First-principles data

single Pd_Si defect 1.9 Å beneath the Si-terminated NbSi<sub>2</sub>(10-12) surface; rev-vdW-DF2; height of Pd relative to the top atomic plane of the clean surface: -1.90 Å; off-site relaxation distance of palladium: 0.09 Å; distance from the palladium atom to its nearest silicon neighbor: 2.50 Å; distance from the palladium atom to its nearest niobium neighbor: 2.70 Å; net Bader charge of Pd: -0.85 e; largest shift in a host atom's position: 0.16 Å